HP3-SiS2, gallium-on-silicon substitution (GaSi), 1 in every 8 substituted by DD-r2SCANH (remark: doubtful) => net spin moment of the cell 1 μB
FeIr4ZnGa2 (P4/mmm), Ge substituting for Ga (site 1 of 2), 1 in 8 by PBEsol => net spin moment of the cell 17.2 μB, largest spin moment on one atom 3.180 μB
monoclinic LiBaPO4, nitrogen-on-oxygen substitution (NO) (site 2 of 4), 1 in every 24 substituted by r2SCAN => net spin moment of the cell 1 μB, largest spin moment on one atom 0.547 μB
TlGeSbBr6 (P312, no. 149), neutral copper at an interstitial site (Cu_i), simulation box of 27 atoms by PBEsol (remark: doubtful: the moment doesn't fit the electron count, so bands are partly filled on this k-mesh) => net spin moment of the cell 0.500 μB, largest spin moment on one atom 0.053 μB
BaNpP2O8 (C2/c, no. 15), neutral oxygen-site vacancy (VO) (site 4 of 4), simulation box of 48 atoms by PBEsol => net spin moment of the cell 12 μB, largest spin moment on one atom 2.667 μB
Fe-Pt-Pd compound FePt4Pd4 (I4/mmm, no. 139), neutral carbon at an interstitial site (C_i), simulation box of 27 atoms by r2SCAN (remark: doubtful) => net spin moment of the cell 18.06 μB
CaMn7O12 (Im-3), neutral Mn vacancy (6-fold site), 40-atom cell by HSE12 (remark: not the ground state) => net spin moment of the cell 47 μB, largest spin moment on one atom 3.534 μB
cobalt tin fluoride CoSnF6 (R-3, no. 148), copper-on-cobalt substitution (CuCo), 1 in every 4 substituted by r2SCAN+rVV10 => net spin moment of the cell 10 μB, largest spin moment on one atom 2.743 μB
huntite-type YbAl3B4O12, neutral boron-site vacancy (VB) (site 2 of 2), simulation box of 40 atoms by SCAN (remark: 4f moments left out) => net spin moment of the cell 3 μB, largest spin moment on one atom 0.808 μB
two-layer pseudowollastonite (CaSiO3) (C2/c), Ag substituting for Ca (site 2 of 2), 1 in 6 by r2SCAN+rVV10 => net spin moment of the cell 1 μB, largest spin moment on one atom 0.517 μB
karrooite (MgTi2O5), silver-on-magnesium substitution (AgMg), 1 in every 6 substituted by r2SCAN+rVV10 => net spin moment of the cell 1 μB, largest spin moment on one atom 0.481 μB
Cs3Li3As2 (R-3m), Pb substituting for Li, 1 in 12 by LDA => net spin moment of the cell 1 μB, largest spin moment on one atom 0.260 μB
silver aluminum sulfide AgAlS2 (P3m1, no. 156), tantalum-on-silver substitution (TaAg), 1 in every 9 substituted by LDA (remark: doubtful: the moment doesn't fit the electron count, so bands are partly filled on this k-mesh) => net spin moment of the cell 1.851 μB, largest spin moment on one atom 0.781 μB
CuH3NCl (I213, no. 199), neutral chlorine-site vacancy (VCl), simulation box of 48 atoms by PBEsol => net spin moment of the cell 1 μB, largest spin moment on one atom 0.117 μB
La2BiSbTe2 (P-4m2, no. 115), tungsten-on-bismuth substitution (WBi), 1 in every 4 substituted by r2SCAN+rVV10 (remark: doubtful: the moment doesn't fit the electron count, so bands are partly filled on this k-mesh) => net spin moment of the cell 4.555 μB, largest spin moment on one atom 2.862 μB
cesium sodium thallium fluoride Cs2NaTlF6 (Fm-3m, no. 225), oxygen-on-fluorine substitution (OF), O doping level: 16.7% by LDA => net spin moment of the cell 1 μB, largest spin moment on one atom 0.832 μB
PbN3Cl (P21/m), S substituting for Cl, 1 in 6 by PBEsol (remark: doubtful) => net spin moment of the cell 0.499 μB, largest spin moment on one atom 0.166 μB
M-type LuTaO4 (C2/c), Co substituting for Ta, 1 in 4 by r2SCAN+rVV10 => net spin moment of the cell 2 μB, largest spin moment on one atom 1.182 μB
kesterite Cu2ZnGeTe4, hafnium-on-zinc substitution (HfZn), 1 in every 4 substituted by r2SCAN (remark: doubtful) => net spin moment of the cell 0.370 μB, largest spin moment on one atom 0.155 μB
CrVO4-type AlPO4, neutral aluminum-site vacancy (VAl), simulation box of 48 atoms by r2SCAN+D4 => net spin moment of the cell 2.947 μB, largest spin moment on one atom 0.559 μB
strontium calcium tin oxide SrCaSn2O6 (Pmn21, no. 31), vanadium-on-tin substitution, 1 in every 8 substituted by TM => net spin moment of the cell 1 μB, largest spin moment on one atom 0.922 μB
niobium molybdenum selenide NbMo2Se6, neutral selenium-site vacancy (VSe) (next to 3 Mo) in a sheet, simulation box of 27 atoms by HSE06+SOC => net spin moment of the cell 0.998 μB, largest spin moment on one atom 0.391 μB, largest orbital moment on one atom, in size 0.147 μB
HgZn2SSe2 (Cm, no. 8), antimony-on-selenium substitution (SbSe) (next to 2 Hg and 2 Zn), 1 in every 12 substituted by PBEsol (remark: doubtful) => net spin moment of the cell 0.327 μB, largest spin moment on one atom 0.057 μB
ε-InSe (P-6m2, no. 187), tantalum-on-selenium substitution (TaSe) (site 2 of 2), 1 in every 16 substituted by r2SCAN+rVV10 (remark: doubtful: the moment doesn't fit the electron count, so bands are partly filled on this k-mesh) => net spin moment of the cell 0.566 μB, largest spin moment on one atom 0.241 μB